Simulation summary

Crystal & Space group & Case & Functional & Remark & Result & lab value \\
\hline
In3GaB2P6 & P3m1 & on the lattice of In3GaB2As6 & PET-OMat-S+D3(BJ) (machine-learned potential) & - & minimum optical phonon frequency ω_min at the Γ point (imaginary modes negative) 35.79 cm^-1 & - \\
orthorhombic tantalum pentoxide (Ta2O5) & #59 & uniaxial strain ε = +1.5% along [010] & r2SCAN & - & minimum optical phonon frequency ω_min at the Γ point (imaginary modes negative) 26.72 cm^-1; directionally averaged lattice thermal conductivity κL at 300 K 11.70 W/(m·K); directionally averaged lattice thermal conductivity at 300 K without isotope scattering 11.70 W/(m·K) & Ta2O5 (phase not stated): thermal conductivity 0.2 W/(m K) (thin film coating, photothermal displacement) \\
orthorhombic AlGa2PSb2 & #44 & using the Ga2AlPAs2 cell parameters & HSE06 & - & calculated E_gap 0.95 eV & - \\
CdSnAsSb & Cc & - & r2SCAN & without LO-TO splitting & ω_max(Γ) 217 cm^-1 & - \\
monoclinic nickel diphosphide & - & under biaxial strain of +3% in the (010) plane & PET-OMat-S (machine-learned potential) & - & minimum optical phonon frequency ω_min at the Γ point (imaginary modes negative) 119.8 cm^-1 & - \\
rhombohedral ordered Ba0.5Ca0.5 & #166 & - & SOGGA11 & - & basal-plane resistivity scaling figure of merit (ρ0λ) 28.89 10⁻¹⁶ Ω m²; ρ × λ parallel to the c axis 44.59 10⁻¹⁶ Ω m² & - \\
orthorhombic Pt3CoO6 & #65 & at a pressure of 8 GPa & r2SCAN & not the ground state & largest on-site spin moment 2.652 μB & - \\
BaMn2Sn2 & I4/mmm & - & PBEsol+SOC & - & net spin moment 0.00 μ_B/atom & - \\
monoclinic ThCdK2Te3S & #6 & - & HSE06 & - & calculated E_gap 2.06 eV & - \\
monoclinic AuGeAs2 & #12 & at a pressure of 20 GPa & BLYP & - & average DOS within approximately ±0.2 eV of the Fermi level 0.336 states/eV per atom & - \\
TaNi5 & Cmmm & -1.5% biaxial strain in the (001) plane & HISS & - & average DOS within approximately ±0.2 eV of the Fermi level 0.381 states/eV per atom; ΔE vs. the undeformed cell 5.531 meV per atom; average in-plane stress (tensile positive) -5.218 GPa & - \\
orthorhombic Be2CdS2Se & #21 & - & DD-PBE0 & - & calculated E_gap 2.33 eV & - \\
tetragonal strontium aluminum niobate (Sr2AlNbO6) & #87 & uniaxial strain ε = +2.4% along [110] & PBEsol & - & V/N 11.8 Å^3/atom & - \\
Rb3YBr6 & R-3 & - & HSE03 & - & V/N 42.3 Å^3/atom & - \\
orthorhombic Al4PdNiRu4 & #38 & -1.5% [001] uniaxial strain, lateral dimensions fixed & WC & - & average DOS within approximately ±0.2 eV of the Fermi level 1.058 states/eV per atom & - \\
monoclinic CuAuCs4As2 & #12 & +1.5% [100] uniaxial strain, lateral dimensions fixed & r2SCAN+rVV10 & - & ΔE vs. the undeformed cell 0.842 meV per atom; longitudinal stress in uniaxial tension (+) or compression (−) 0.512 GPa & - \\
tetragonal TbNaO2 & #141 & under biaxial strain of -0.5% in the (001) plane & PBEsol & - & lattice strain perpendicular to the (001) planes 0.628 % & - \\
tetragonal Ga2Rh3V & #123 & - & r2SCAN & - & minimum optical phonon frequency ω_min at the Γ point (imaginary modes negative) 94.30 cm^-1 & - \\
CdGa2O4 & Fd-3m & on the lattice of CdIn2O4 & HSE06 & - & calculated smallest direct gap 2.227 eV & - \\
orthorhombic ordered In0.2Ga0.2Al0.6As & #44 & using the InGaAl3P5 cell parameters & r2SCAN & - & minimum optical phonon frequency ω_min at the Γ point (imaginary modes negative) 45.01 cm^-1; average high-frequency dielectric constant 8.869; polarization-averaged long-wavelength refractive index 2.978 & - \\
hexagonal W3Ti3Ge2Si & #189 & - & PBEsol & - & elastic Debye temperature θD 387.2 K & - \\
carbon dioxide phase I & - & at a pressure of 2 GPa & LDA & - & minimum optical phonon frequency ω_min at the Γ point (imaginary modes negative) 102.0 cm^-1 & - \\
tetragonal ordered AlP0.25As0.5Sb0.25 & #115 & - & PBEsol & - & V/N 23.7 Å^3/atom & - \\
Zr8HfTiGa2 & I4/mmm & - & r2SCAN & - & average DOS within approximately ±0.4 eV of the Fermi level 1.125 states/eV per atom; highest Γ-point phonon frequency of the simulation cell 218.0 cm^-1; mixing energy relative to Zr4TiGa and Zr4HfGa in the P4/mmm structure 2.128 meV per atom & - \\